formula	space group	case	method	remark	result
two-atom system of uncharged Sc and Te in free space	-	lowest-energy electronic state found	scalar-relativistic r2SCAN	-	highest occupied molecular orbital (HOMO) energy at r = 1.2 Å -3.85 eV; highest occupied molecular orbital (HOMO) energy at r = 1.3 Å -3.17 eV; highest occupied molecular orbital (HOMO) energy at r = 1.4 Å -3.59 eV; highest occupied molecular orbital (HOMO) energy at r = 1.5 Å -3.19 eV; highest occupied molecular orbital (HOMO) energy at r = 1.6 Å -3.99 eV; highest occupied molecular orbital (HOMO) energy at r = 1.8 Å -4.01 eV
the gas-phase dissociation AlMe2(NiPr2)⁺ → AlMe(NiPr2) + CH3⁺	-	-	ωB97M-V//ωB97X-D3(BJ)	not checked against measurements	E_diss at 0 K 6.20 eV
dissociative ionization channel Ga(allyl)(g) + e⁻ → Ga(g) + allyl⁺(g) + 2 e⁻	-	-	r2SCAN-D4//ωB97X-D3(BJ)	not checked against measurements	thermodynamic threshold (T = 0 K) 10.49 eV
the reaction Co(EtCp)2(g) + 2 SiH4(g) → CoSi2(s) + 2 cyclo[C(CHCH3)CHCHCHCH](g) + 5 H2(g)	-	-	RPBE//rev-vdW-DF2	this method missed its lab check, putting depositions too far uphill	reaction energy (electronic) 0.25 eV; Gibbs free energy of reaction at 200 °C and 1 bar partial pressure of each gas -2.53 eV; Gibbs free energy of reaction at 300 °C and 1 bar partial pressure of each gas -3.03 eV; Gibbs free energy of reaction at 400 °C and 1 bar partial pressure of each gas -3.54 eV
an isolated pair of neutral Cu and Mo atoms	-	lowest electronic state found, positive if the Mo end is positive	scalar-relativistic r2SCAN	-	μ(R = 0.7 Å) 3.66 D; μ(R = 0.8 Å) 4.06 D; μ(R = 0.9 Å) 4.30 D; μ(R = 1 Å) 4.27 D; μ(R = 1.1 Å) 4.09 D; μ(R = 1.2 Å) 3.87 D
indium gallium oxide (amorphous, 3 In per 1 Ga)	-	O atom (bonded to 4 In at 2.08 to 2.23 Å), sample 3, generated by quenching, no defect introduced	r2SCAN with semicore states	such values missed their lab check; a learned potential made the glass	¹⁷O quadrupole coupling C_Q (eQV_zz/h) -2.30 MHz
amorphous Al2O3 with 7.2 F per nm²	-	reaction Al* + 3 F* + 2 SiCl4(g) → Al vacancy + AlFCl2(g) + 2 SiFCl3(g) at a top Al atom (originally bonded to 2 O and 2 F), 1.11 nm² cell	RPBE//r2SCAN+rVV10	r2SCAN+rVV10 missed its lab check on which materials etch; one patch of a glass that a learned potential made; the surface is metastable, as it has a lower form	energy change of the overall reaction per etched atom 1.23 eV
single Ta atom on freestanding 1T-SnS₂ monolayer with one S vacancy in the top S layer	-	-	HSE06+rVV10 on r2SCAN+rVV10 geometries	not checked against measurements; may not be converged; a trap on the path costs more to leave	through-layer migration barrier for an atom landing on the upper face, relative to its landing site 0.40 eV; activation energy for passing through the sheet from below, starting from the landing site 2.81 eV
a-C:H with a hydrogen content of 36 at.% (simulation cell C₉₆H₅₄)	-	reaction C=C + H2O → C(OH)-CH of one molecule with one C=C bond, at the bond with the lowest-energy activated complex found	PBE0-D3(BJ) on r2SCAN+rVV10 geometries	barely checked against measurements; the glass is a bond-switching model; probably about 0.2 eV too low, to judge by coupled cluster on molecules	activation energy Ea from the lowest-energy pre-reaction state at the bond 2.00 eV
HfF₄ (100)	-	top Hf atom (originally bonded to 6 F) carrying 4 Cl (the surface has 4 F fewer), 1.52 nm² surface cell	r2SCAN+rVV10	a state may be metastable	Bader charge of the Hf atom 2.66 e; Q_Bader(ligands, total) -2.47 e; distance the Hf atom is displaced outwards 0.14 Å; minimum Hf-surface bond length 2.06 Å; residual coordination number of the Hf atom to the surface 3
α-quartz silicon(IV) oxide	P3₂21, #154	Hg_Si center, most stable geometry for each charge state	DD-r2SCAN	not checked against measurements	P_min (q = -2, EF at VBM), lowest principal value of the elastic dipole tensor Pij (P > 0 for expansion) 0.8 eV; P2 (principal elastic dipole components ordered P1 ≤ P2 ≤ P3, positive = expansive), q = -2, EF = E_VBM 3.5 eV; largest elastic dipole eigenvalue at charge -2, Fermi energy at the valence-band maximum (positive if the lattice expands) 11.5 eV
a 5-layer stack of WSe2 in AbA BaB AcA CbC BcB stacking	-	sites lettered from the bottom, anions in capitals	LDA	not checked against measurements	site-averaged electrostatic potential difference φ_2 − φ_1 (layers indexed bottom to top) 12.1 mV; site-averaged electrostatic potential difference φ_3 − φ_2 (layers indexed bottom to top) -64.4 mV; site-averaged electrostatic potential difference φ_4 − φ_3 (layers indexed bottom to top) -63.9 mV; site-averaged electrostatic potential difference φ_5 − φ_4 (layers indexed bottom to top) -14.4 mV
β-Si₃N₄(0001) surface with 6.0 NH₂/nm² and 6.0 NH/nm²	-	reaction N-H* + SiH2(NHtBu)2 → N-SiH(NHtBu)2* + H2 (first ligand exchange), 1.50 nm² supercell	r2SCAN+rVV10	this method missed its lab check on barriers; a higher saddle may lie on the way	activation energy Ea measured from the adsorbed state 1.35 eV; ΔETS (vs. separated reactants) 0.72 eV; reverse activation energy relative to the adsorbed products 1.91 eV; overall Ea (max. rise from any state to a later state, incl. desorption) 1.35 eV
reaction Mo(PhEt)2* + O* → Mo(PhEt)* + cyclo[C(CH2CH3)CHCH(O)CHCHCH]* on Mo(111)	-	PhEt: ethylbenzene	optB88-vdW//rev-vdW-DF2	the same calculation in rev-vdW-DF2 missed its lab check; only an estimate, as no saddle converged	energy barrier measured from the isolated adsorbed reactants 0.06 eV
magnesium monoxide (MgO)	-	Sn_Mg center, neutral charge state	PBEsol (partly with r2SCAN force constants) + T-matrix	not checked against measurements	resonant frequency of phonon–defect scattering 3.7 THz
the reaction Ru(Me-amd)2(CO)* → Ru(Me-amd)(CO)* + Me-amd* on Al-terminated RuAl(100)	-	Me-amd: N,N'-dimethylacetamidinate	rev-vdW-DF2	this method missed its lab check; the barrier may be too low, as DFT didn't follow the whole path	barrier height from the adsorbed reactant to the transition state 0.39 eV
indium zinc oxide (amorphous, 1 In per 1 Zn)	-	O atom (bonded to 2 In and 2 Zn; 2.74 Å from the defect) at an O vacancy holding one H (charge -1; as H on metal; the missing O was bonded to 2 In and 1 Zn; nearest metals In at 1.6 Å, In at 1.8 Å, Zn at 2.3 Å, In at 3.2 Å and In at 3.3 Å)	LAK on r2SCAN geometries	such values missed their lab check; a learned potential made the glass; the structure isn't a minimum in HSE06; it may ionize in a larger cell; metals trap two of the electrons, and in HSE06 such forms are almost never as stable as charge +1	¹⁷O quadrupole coupling C_Q (eQV_zz/h) 1.38 MHz
Si₀.₅Ge₀.₅(100)-(2×1) with one H per dimer atom	-	etch step (*Si)2(*SiH)GeF + HF(g) + H2O(g) → (*Si)(*SiH)GeF2 + *SiH + H2O(g) (HF breaking the Ge-Si back bond, with H2O as the proton's relay), bonded neighbors of one Ge in the initial state: F (1.76 Å), Si (2.40 Å), Si (2.41 Å), Si (2.45 Å), lateral cell area 1.22 nm²	r2SCAN+rVV10	not checked against measurements; one random arrangement of the alloy; other bonds change too	net reaction energy including product desorption, relative to the separated reactants -0.15 eV; energy of reaction from the isolated reactants to the adsorbed products, without desorption -0.53 eV; ΔE_des of the gaseous product 0.38 eV
hexagonal Li₅Ni₃N₃	P6̄2m, #189	-	PBEsol	not checked against measurements	total EPC strength λ 0.0906; transport electron-phonon coupling constant λtr along a 0.0960; λtr along the c axis 0.0839; logarithmically averaged phonon energy ħω_log 29.4 meV
Al₃Sc(111) slab with one P atom substituted at the Sc site 0.2 Å below its Al/Sc-terminated surface	-	optimized geometry has P off its nominal site	rev-vdW-DF2	-	perpendicular height of phosphorus measured from the outermost atoms of the clean surface -0.30 Å; P displacement from the ideal lattice site 1.04 Å; r(P–nearest Al) 2.36 Å; P Bader charge -1.93 e; largest atomic displacement in the host lattice 0.34 Å
bare W(110) versus amorphous Si₃N₄ with 4.3 NH₂ and 4.3 NH per nm²	-	initial uptake of Mo(CO)6 after the inhibitor benzotriazole (100 Pa; a full layer wherever it stays), 10 Pa precursor partial pressure	transition-state theory on optB88-vdW//r2SCAN+rVV10 (no better than guessing on published processes)	r2SCAN+rVV10 missed its lab check on sticking probabilities; first steps on ideal surfaces, not a film's selectivity; one patch of a glass that a learned potential made; the slab has a lower form; this approach missed its lab check on selectivity; uptake on W(110) is rough	lg of the substrate-to-substrate uptake rate ratio, W(110) divided by Si₃N₄, T = 150 °C 16.1
cubic gallium monophosphide (GaP)	F4̄3m, #216	ISF lying in the (111) plane	HSE06 on r2SCAN geometries	-	electron potential-energy step across the fault, towards the cation face 0.000 eV
the gas-phase dissociative electron attachment e⁻ + NbFCl4 → NbCl4 + F⁻	-	-	PBE0-D3(BJ)//ωB97X-D3(BJ)	not checked against measurements	thermodynamic threshold (T = 0 K) 1.19 eV
clean W(110)	-	reaction HfCp(NMe2)3 → Hf(C5H5)(NMe2)2* + NMe2* (HfCp(NMe2)3 = (cyclopentadienyl)tris(dimethylamido)hafnium) at a full inhibitor layer of ethanol (bound by EtOH → C2H5O* + ½ H2; 6.7 per nm²), less one molecule per cell,, 1.48 nm² slab cell, gas phase at 10 Pa	transition-state theory on r2SCAN+rVV10	not checked against measurements; a higher saddle may lie on the way; an unconfirmed saddle; the reference layer relaxed to a lower form; with estimated vibrations	log10 of the pre-exponential factor for the reaction from the adsorbed state in s⁻¹ at 250 °C 8.2; base-10 logarithm of the unimolecular rate constant from the adsorbed state in s⁻¹ at 250 °C -23.2